Calculated properties

HSE06 hybrid DFT predicts that Zn₂Sn₂As₃N (C2) has a formation energy of -0.09 eV/atom.
r2SCAN meta-GGA predicts that ZrHg₂Al₅ (Pmma) has a formation energy of -0.15 eV/atom.
r2SCAN meta-GGA predicts that TlSr2MoReTcO12 (P2/c) has a formation energy of -2.22 eV/atom.
r2SCAN meta-GGA predicts that La₃SbN (P6₃/mmc) has a formation energy of -1.24 eV/atom.
r2SCAN meta-GGA predicts that CuIr₂O₆ (Cmmm) has a formation energy of -0.81 eV/atom.
r²SCAN+rVV10 gives Tb₆IrI₁₀ (P1̄) a formation energy of -1.49 eV/atom.
r2SCAN meta-GGA gives Hf₄AsN₄Te (P6̄m2) a formation energy of -1.59 eV/atom.
r²SCAN+rVV10 predicts that TaSiSe (P4/nmm) has a formation energy of -0.64 eV/atom.
GGA-PBEsol gives Sn₁₄RuTe₁₃ (R3̄) a formation energy of -0.20 eV/atom.
r²SCAN+rVV10 gives ZnSb₂O₄ (Pnma) a formation energy of -1.48 eV/atom.
r²SCAN+rVV10 gives Ca₃Cd₂As₄ (C2/m) a formation energy of -0.95 eV/atom.
r²SCAN+D4 gives Sb₂As₂OSe₂S₃ (P2₁) a formation energy of -0.39 eV/atom.
r2SCAN meta-GGA predicts that GdScAl₂O₆ (Pmc2₁) has a formation energy of -3.54 eV/atom.
r2SCAN meta-GGA gives Sr₇Ru₂O₁₂ (P2₁2₁2) a formation energy of -2.43 eV/atom.
r²SCAN+U predicts that Li₃Co₂Mn₃O₈ (Fmm2) has a formation energy of -1.88 eV/atom.
r²SCAN+rVV10 predicts that Cs₂SiSb₂ (C2/c) has a formation energy of -0.46 eV/atom.
r2SCAN meta-GGA predicts that Be₁₅Al₄O₂₁ (Cm) has a formation energy of -3.01 eV/atom.
r2SCAN meta-GGA predicts that Mg₂Al₄C₄H (P3m1) (non-spin-polarized) has a formation energy of -0.05 eV/atom.
r²SCAN+U predicts that NiAl₂GeO₆ (R3) has a formation energy of -2.49 eV/atom.
r2SCAN meta-GGA gives Cd₃SeS₂ (Immm) a formation energy of -0.70 eV/atom.
r2SCAN meta-GGA predicts that TiMoCo2Si2 (Pmn21) has a formation energy of -0.62 eV/atom.
r2SCAN meta-GGA predicts that Sr8Ca8Y7Ru8AsO48 (P1) has a formation energy of -2.63 eV/atom.
r2SCAN meta-GGA predicts that GaZr4Sn3Te2S2 (P-42m) has a formation energy of -0.93 eV/atom.
r2SCAN meta-GGA predicts that NbCrC (P4/nmm) has a formation energy of -0.39 eV/atom.